Q: What does PBEsol give for Nb₅HfN₆ (space group P6̄m2, No. 187)?
A: The mean density of states in a window of roughly ±0.4 eV centred on E_F is 0.240 states/eV per atom, the Voigt–Reuss–Hill shear modulus is 203.2 GPa, the VRH-averaged elastic modulus E is 505.6 GPa, the elastic tensor component C11 is 605.8 GPa, the elastic tensor component C12 is 207.6 GPa and the elastic tensor component C13 is 170.2 GPa.

Task: estimate the PBEsol result for Pb₃SiCl₂ (space group C2/m, No. 12) (remark: doubtful: it relaxed to a cell whose proportions differ from the given one's by over 8%).
Answer: mean density of states in a window of roughly ±0.4 eV centred on E_F 0.220 states/eV per atom and highest zone-center phonon frequency of the computed cell 301.6 cm^-1

Task: estimate the r2SCAN+rVV10 result for MoTiW₂Te₈ (space group P6̄m2, No. 187) (uniaxial strain ε = -1.5% along [112̄0]).
Answer: mean density of states in a window of roughly ±0.4 eV centred on E_F 0.250 states/eV per atom, elastic strain energy 1.964 meV atom⁻¹ and σ_uniaxial (tensile > 0) -1.579 GPa

Task: estimate the HSE06 result for AlWS₄ (space group P2₁/c, No. 14) (remark: doubtful: a missing or small moment may come from starting with too little spin, or none).
Answer: mean density of states in a window of roughly ±0.4 eV centred on E_F 0.323 states/eV per atom

Q: What does r2SCAN+rVV10 give for NiAs-type cobaltous sulfide (space group P6₃/mmc, No. 194)?
A: The mean density of states in a window of roughly ±0.4 eV centred on E_F is 0.592 states/eV per atom.

Q: What does r2SCAN give for MoCo₃N₄ (space group Pmn2₁, No. 31)?
A: The mean density of states in a window of roughly ±0.4 eV centred on E_F is 0.564 states/eV per atom.

Task: estimate the HSE06 result for B₅AlAs₂Sb₄ (space group P3m1, No. 156).
Answer: mean density of states in a window of roughly ±0.4 eV centred on E_F 0.109 states/eV per atom

Task: estimate the rVV10 result for Au₄Sr₃Ba₅ (space group Cm, No. 8).
Answer: mean density of states in a window of roughly ±0.4 eV centred on E_F 0.832 states/eV per atom

Q: What does LDA give for Zr₃HfSeTe₇ (space group Pm, No. 6)?
A: The mean density of states in a window of roughly ±0.4 eV centred on E_F is 0.305 states/eV per atom.

Q: What does r2SCAN+rVV10 give for AuGeSb (space group P2₁3, No. 198) (lattice fixed to that of AuSnSb)?
A: The mean density of states in a window of roughly ±0.4 eV centred on E_F is 0.441 states/eV per atom.

Q: What does PBEsol give for TiFeF₆ (space group P1̄, No. 2) (lattice fixed to that of MnTiF₆)?
A: The mean density of states in a window of roughly ±0.4 eV centred on E_F is 0.497 states/eV per atom and the highest spin magnetic moment among all atomic sites is 3.638 μ_B.

Task: estimate the r2SCAN result for Hg4Bi7Sb (space group P3m1).
Answer: mean density of states in a window of roughly ±0.4 eV centred on E_F 0.270 states/eV per atom, highest zone-center phonon frequency of the computed cell 122.6 cm^-1 and mixing enthalpy with respect to P3̄m1 HgSb₂ and P3̄m1 HgBi₂ -0.024 meV atom⁻¹

Q: What does r2SCAN give for Ag₂CuNi (space group C2/m, No. 12)?
A: The mean density of states in a window of roughly ±0.4 eV centred on E_F is 0.593 states/eV per atom, the spin polarization around the Fermi energy is -46.42 %, the highest zone-center phonon frequency of the computed cell is 244.0 cm^-1, the highest spin magnetic moment among all atomic sites is 0.548 μ_B and the mixing enthalpy with respect to R3̄m NiCu₃ and R3̄m NiAg₃ is 106.4 meV atom⁻¹.

Q: What does OFR2 give for In₂NiZr₆ (space group P6̄2m, No. 189)?
A: The mean density of states in a window of roughly ±0.4 eV centred on E_F is 1.138 states/eV per atom.

Task: estimate the TASK result for BaCa3Pb8 (space group R32).
Answer: mean density of states in a window of roughly ±0.4 eV centred on E_F 0.313 states/eV per atom

Task: estimate the MS-B86bl result for ZnNiSr₂N (space group P4/mmm, No. 123).
Answer: mean density of states in a window of roughly ±0.4 eV centred on E_F 0.714 states/eV per atom

Q: What does HSE06 give for Al₂TiSr₃O₉ (space group P3̄m1, No. 164) (-1% isotropic strain within the (0001) plane)?
A: The mean density of states in a window of roughly ±0.4 eV centred on E_F is 0.393 states/eV per atom, the elastic strain energy is 2.439 meV atom⁻¹ and the average in-plane normal stress (+ tensile, − compressive) is -3.637 GPa.

Q: What does PBEsol give for Co₂Ta (space group P1̄, No. 2)?
A: The mean density of states in a window of roughly ±0.4 eV centred on E_F is 0.878 states/eV per atom, the spin polarization around the Fermi energy is -6.18 %, the highest zone-center phonon frequency of the computed cell is 261.8 cm^-1 and the highest spin magnetic moment among all atomic sites is 0.269 μ_B.

Task: estimate the LDA result for AgCu₅Pt₂ (space group I4/mmm, No. 139).
Answer: mean density of states in a window of roughly ±0.4 eV centred on E_F 0.422 states/eV per atom

Q: What does r2SCAN give for Nb₂Sc₅O₁₂ (space group C2/m, No. 12)?
A: The mean density of states in a window of roughly ±0.4 eV centred on E_F is 0.062 states/eV per atom.

Q: What does HSE06 give for Sc8CoIr (space group P-1)?
A: The mean density of states in a window of roughly ±0.4 eV centred on E_F is 0.760 states/eV per atom and the highest zone-center phonon frequency of the computed cell is 263.3 cm^-1.

Task: estimate the HSE06 result for VWC₂ (space group P6̄, No. 174).
Answer: mean density of states in a window of roughly ±0.4 eV centred on E_F 0.243 states/eV per atom

Task: estimate the PBEsol result for Cr2GaC (space group C2/m).
Answer: mean density of states in a window of roughly ±0.4 eV centred on E_F 0.912 states/eV per atom, spin polarization around the Fermi energy 2.18 %, highest zone-center phonon frequency of the computed cell 730.4 cm^-1 and highest spin magnetic moment among all atomic sites 0.654 μ_B

Q: What does LDA give for Mo₂GeSi₃ (space group P4/mmm, No. 123)?
A: The mean density of states in a window of roughly ±0.4 eV centred on E_F is 0.152 states/eV per atom.